{"formula": "bare Mo(110)", "case": "MoCl5 adsorbed on a full inhibitor layer of ethanol (bound by EtOH → C2H5O* + ½ H2; 5.9 per nm²), 1.54 nm² cell", "xc": "transition-state theory on r2SCAN+rVV10", "remark": "not checked against measurements; the adsorbed precursor is ionized, so this holds only at about one per cell; with estimated vibrations", "Arrhenius parameter Ea of molecular desorption at 400 °C [eV]": 2.50, "log10 of the prefactor of molecular desorption in s⁻¹ at 400 °C": 16.8, "decadic logarithm of the molecular desorption rate constant in s⁻¹ at 250 °C": -7.3, "decadic logarithm of the molecular desorption rate constant in s⁻¹ at 400 °C": -1.9, "decadic logarithm of the molecular desorption rate constant in s⁻¹ at 550 °C": 1.5}
{"formula": "clean RuAl(110) surface", "case": "surface Ru atom (bonded to 6 Al and 4 Ru, and to 2 C and Ru of the adsorbate; 0.3 Å above the adsorbate-free surface's top heavy atom) beside reacted RuCp2 (split into C10H9Ru (on Al and Ru) and H (on Ru)), 1.00 nm⁻² coverage", "xc": "PBEsol ΔSCF on r2SCAN+rVV10 geometries", "remark": "its lab check passed, but had no case like this; other products may be lower", "Ru 3d5/2 relative binding energy (substrate line set to zero) [eV]": 0.44}
{"formula": "cyclo[CH2CHCHCHCHCH](ad) → C6H6(ad) + H(ad) on iridium (211)", "xc": "RPBE//rev-vdW-DF2", "activation energy from the adsorbed reactant [eV]": 0.70}
{"formula": "adsorbate-free Cu(111) surface", "case": "ordered monolayer of the thiol C6H6S (R-SH → RS* + ½ H2, R = phenyl), molecular coverage 4.55 nm⁻², 2 per periodic cell", "xc": "optB88-vdW on rev-vdW-DF2 geometries", "remark": "not checked against measurements; noisy by about 0.05 eV", "WF of the uncoated surface [eV]": 5.09}
{"formula": "tetragonal (P42/nmc) Hf0.5Zr0.5O2", "case": "clamped to the polar phase's (101) plane at +2% biaxial strain, in its own lowest orientation, one quasi-random Hf16Zr16O64 cell", "xc": "PBEsol", "remark": "not checked against measurements; the tetragonal cell is distorted, and is tetragonal only on average", "smallest of the three pseudocubic lattice parameters [Å]": 5.053, "second-longest pseudocubic lattice parameter [Å]": 5.135, "longest pseudocubic lattice parameter [Å]": 5.184}
{"formula": "gas-phase reaction Cu4I4 → 4 CuI", "xc": "optB88-vdW//PBE0-D3(BJ)", "remark": "not checked against measurements", "dissociation enthalpy (T = 298 K) [kJ/mol]": 683.9}
{"formula": "Zn3Ru", "sg": "I4/mmm, No. 139", "xc": "optB88-vdW//rev-vdW-DF2", "remark": "not checked against measurements", "Gibbs free energy of formation at 200 °C (harmonic approximation) [eV per atom]": -0.109, "Gibbs free energy of formation at 300 °C (harmonic approximation) [eV per atom]": -0.105, "Gibbs free energy of formation at 400 °C (harmonic approximation) [eV per atom]": -0.100}
{"formula": "freestanding Hf0.5Zr0.5O2 membrane with (011) faces and 7 cation layers, derived from the polar oIII polymorph (Pca2_1)", "case": "polar axis along c, alternating Hf and Zr planes, clean surfaces", "xc": "one-shot HSE06 on r2SCAN+rVV10 orbitals and geometries", "remark": "not checked against measurements", "bulk energy of the parent phase with respect to monoclinic P21/c bulk [meV per cation]": 66.1}